Calculated properties

Calculations on the $\mathrm{Ag_{Al}}$ defect in Al$_2$SbAs [#115] (an ordered alloy) with r²SCAN+rVV10 yield a nearest-neighbour Ag–As distance, charge state -1 of 2.56 Å, an off-centre displacement of the Ag atom at charge -1 of 0.13 Å, a nearest-neighbour Ag–As distance, charge state -2 of 2.55 Å and an off-centre displacement of the Ag atom at charge -2 of 0.13 Å.